[SnF₂(OH)₄]2- in aqueous media, singlet state, octahedral geometry by B3LYP-D4/C-PCM with no outer waters => bond distance R(Sn–F) 2.060 Å, length of the shortest Sn–OH bond 2.064 Å, Sn–OH bond length (max) 2.079 Å